compound  functional  remark  result
Nb3Ta on amorphous Al2O3  r²SCAN with HSE06 band edges  a learned potential made the glass; doubtful  p-type barrier height 4.39 eV
Pt3Sr on amorphous SiO2  r²SCAN with HSE06 band edges  a learned potential made the glass; doubtful  p-type barrier height 5.88 eV
monoclinic BiSe$_{2}$(100) covered by cubic Al(111)  r²SCAN+rVV10 with HSE06 band edges  this method failed a lab check: a barrier's change between two metals on one substrate  p-type barrier height 0.880 eV
BaNb in contact with ZrO$_{2}$  r²SCAN with HSE06 band edges  a learned potential made the glass; doubtful  p-type barrier height 4.37 eV
W$_{3}$Ir in contact with Al$_{2}$O$_{3}$  r²SCAN with HSE06 band edges  a learned potential made the glass; doubtful  p-type barrier height 4.16 eV
Bi$_{3}$Co in contact with ZrO$_{2}$  r²SCAN with HSE06 band edges  a learned potential made the glass; doubtful  p-type barrier height 3.49 eV
amorphous Hf0.8Ti0.2O2 on 4H-SiC  r²SCAN with hybrid band edges  a learned potential made the glass  valence band offset (VBO, barrier for holes) 2.04 eV
Ru$_{3}$Si in contact with ZrO$_{2}$  r²SCAN with HSE06 band edges  a learned potential made the glass; doubtful  p-type barrier height 3.50 eV